Q: What does r2SCAN + Landauer transport give for interstitial H at the Σ3 (111)[1$\bar{1}$0] STGB in CsCl-structured RuAl (GB solute coverage = 6.49 atoms nm⁻²) (remark: this method missed its lab check on pure metals' clean boundaries; may not be converged)?
A: The specific resistance added to the clean boundary's is 0.24 fΩ m², the specific resistance is 1.74 fΩ m², the mean electron reflection probability is 70.7 % and the Landauer conductance per area is 0.4064 ×10¹⁵ S/m².

Task: estimate the transition-state theory on HSE06-D3(BJ)//r2SCAN+rVV10 result for the reaction [C4H9O3P]H* + MoO2Cl2 → [C4H9O3P]MoO2Cl* + HCl at a full inhibitor layer of butylphosphonic acid (bound by BuPO3H2 + OH* → PC4H10O3* + H2O; 3.4 per nm²) on amorphous MoO3 with 4.1 OH per nm² (a model of molybdenum's native oxide) (1.46 nm² cell, gas at 10 Pa) (remark: not checked against measurements; a chelated product may be lower; from a constrained structure, not a true saddle; one patch of a glass that a learned potential made; with estimated vibrations).
Answer: log10 of the net rate per site in s⁻¹, ignoring competing reactions (250 °C) 1.6, log10 of the net rate per site in s⁻¹, ignoring competing reactions (400 °C) 1.0 and log10 of the net rate per site in s⁻¹, ignoring competing reactions (550 °C) 0.7

Q: What does LDA + Kubo-Greenwood on PBEsol geometries give for randomly placed interstitial B atoms in Ta (Im-3m) (3.0 per 100 lattice sites, atoms at rest, averaged over directions) (remark: not checked against measurements)?
A: The residual resistivity is 17.0 μΩ cm and the residual resistivity per defect concentration is 5.7 μΩ cm per % of sites.

Task: estimate the LAK on r2SCAN geometries result for a Zn atom (bonded to 4 O; 2.36 Å from the defect) at interstitial H (charge -1; as a hydroxyl; nearest metals Zn at 2.4 Å, Zn at 2.4 Å, Zn at 2.4 Å, Zn at 2.9 Å and Zn at 3.0 Å) in InGaZnO$_{4}$ (amorphous) (remark: such values missed their lab check; a learned potential made the glass; metals trap two of the electrons, and in HSE06 such forms are almost never as stable as charge +1; includes a lasting rearrangement of the glass; the sign means little, as η is near 1).
Answer: quadrupole coupling C_Q of ⁶⁷Zn -20.2 MHz

Task: estimate the HSE06 on r2SCAN geometries result for Cu on Si's site at the C core of the basal 30° Shockley partial in SiC (P63mc) (4H polytype, Burgers vector 1/3⟨1-100⟩, line along ⟨11-20⟩, glide plane (0001), core structure: glide set, with its core atoms paired along the line, one defect per 12.3 Å of line) (remark: not checked against measurements).
Answer: transition level above the bulk valence band (-2/-3, in the bulk) 2.77 eV

Task: estimate the r2SCAN+rVV10 result for a surface Si atom (bonded to 4 Si, and to Zr of the adsorbate; 1.5 Å below the adsorbate-free surface's top heavy atom) beside reacted ZrCl4 (split into Cl2Zr (on Si) and 2 × Cl (on Si)) on clean Si(100)-p(2×2) with buckled dimers (areal coverage of 0.85 per square nanometer) (remark: other products may be lower).
Answer: shortest bond length Si-Si 2.32 Å, longest bond length Si-Si 2.43 Å and bond length Si-Zr (to the adsorbate) 2.98 Å

Task: estimate the B2GP-PLYP-D3(BJ)//ωB97X-D3(BJ) result for the gas-phase ion-pair formation e⁻ + AlH(nBu) → Al(nBu)⁺ + H⁻ + e⁻ (remark: not checked against measurements).
Answer: thermochemical threshold energy at 0 K 8.60 eV

Task: estimate the PBE0-D3(BJ)/SMD//B3LYP-D4 result for Al–N bond cleavage in Al(OH)$_{2}$(H$_{2}$O)-NHAl(OH)$_{2}$(H$_{2}$O) (a cluster model of AlN) by NH$_{3}$ in aqueous solution (3 additional explicit H₂O, etchant at 1 mol L⁻¹, path starting with binding of the new group at the metal center) (remark: this method missed its lab check; includes the metal's uptake of water; the metal may hold too few waters; forms with a further bridge, which can be much lower, were left out).
Answer: Gibbs energy of the reactant complex relative to the separated reactants (25 °C) -27.4 kJ/mol, Gibbs energy of the first transition state relative to the separated reactants (Al-N forms, 25 °C) 15.6 kJ/mol, Gibbs energy of the intermediate relative to the separated reactants (with the bond whole and a new group other than water on the metal, 25 °C) -5.6 kJ/mol, Gibbs energy of the second transition state relative to the separated reactants (Al-N breaks, 25 °C) 41.1 kJ/mol and Gibbs energy of the product complex relative to the separated reactants (25 °C) -39.3 kJ/mol

Task: estimate the RPBE//rev-vdW-DF2 result for the splitting of adsorbed SiH$_{2}$N(C(CH$_{3}$)(NCH$_{3}$))(CH$_{3}$) into surface-bound SiH$_{2}$ and N,N'-dimethylacetamidinate fragments on the (10$\bar{1}$1) face of ruthenium (Me-amd: N,N'-dimethylacetamidinate).
Answer: activation barrier from the adsorbed reactant 0.53 eV

Q: What does ωB97M-V/C-PCM//B3LYP-D4 give for Ga–P bond cleavage in GaCl$_{2}$(H$_{2}$O)-PH$_{2}$ (a cluster model of GaP) by HBr in aqueous solution (microsolvated by 3 additional H2O, c(preassociated etchant) = 1 mol/L, entering ligand first adds to the metal center) (remark: this method missed its lab check; the change with temperature is unreliable; the metal has fewer neighbors than in many solids, so may react far more easily than its film; the metal may hold too few waters; ωB97M-V's barriers on metals are below measured ones)?
A: The log10 of the Eyring rate per bond in s⁻¹ (80 °C, 1 mol/L of preassociated etchant) is 5.6.

Task: estimate the PBEsol result for aluminium arsenide (AlAs) (F$\bar{4}$3m) (stretched along [111], otherwise unconstrained).
Answer: true tensile stress (at 1% tensile strain) 1.25 GPa, true tensile stress (at 2.5% tensile strain) 3.10 GPa, true tensile stress (at 5% tensile strain) 6.03 GPa, true tensile stress (at 7.5% tensile strain) 8.73 GPa, true tensile stress (at 10% tensile strain) 11.0 GPa and true tensile stress (at 12.5% tensile strain) 12.9 GPa

Task: estimate the r2SCAN (VASP) result for Ag-site Zn at the (111) ISF in elemental silver (Ag) (Fm$\bar{3}$m).
Answer: relaxation volume (far from the fault) -3.0 Å³

Task: estimate the r²SCAN result for substitutional manganese on the gallium site complexed with hydrogen at an interstitial site (Mn$_{Ga}$–H$_{i}$) in wurtzite gallium(III) nitride (charge +1, Cs symmetry, atom: the defect's H, with 1 N and 1 Mn as neighbours).
Answer: single-atom (Einstein) wavenumber (stiffest axis, with all other atoms held) 3315 cm-1, single-atom (Einstein) wavenumber (middle axis, with all other atoms held) 696 cm-1 and single-atom (Einstein) wavenumber (softest axis, with all other atoms held) 663 cm-1

Q: What does PBEsol give for (Be, Ti)-codoped w-AlN with Be on 25% and Ti on 25% of cation sites (σ = 0, single SQS configuration, Al$_{24}$Be$_{12}$Ti$_{12}$N$_{48}$) (remark: linear only in small strains)?
A: The longitudinal sound speed along c at open circuit is 8.31 km/s.

Q: What does B2GP-PLYP-D3(BJ)//ωB97X-D3(BJ) give for the gas-phase dissociation InMe(OtBu) → In(OtBu) + CH3 (remark: not checked against measurements)?
A: The bond dissociation energy at 0 K is 0.55 eV.

Task: estimate the transition-state theory on optB88-vdW//r2SCAN+rVV10 result for tetrakis(dimethylamido)hafnium adsorbed on a full inhibitor layer of methanethiol (bound by MeSH + OH* → CH3S* + H2O; 3.3 per nm²), less one molecule per cell, on amorphous HfO$_{2}$ with 6.7×10¹⁴ OH/cm² (1.19 nm² surface unit cell) (remark: not checked against measurements; one patch of a glass that a learned potential made; with estimated vibrations).
Answer: Arrhenius activation energy of molecular desorption (250 °C) 1.37 eV, log10 of the rate constant of molecular desorption in s⁻¹ (150 °C) 2.7, log10 of the rate constant of molecular desorption in s⁻¹ (250 °C) 5.9 and log10 of the rate constant of molecular desorption in s⁻¹ (350 °C) 8.0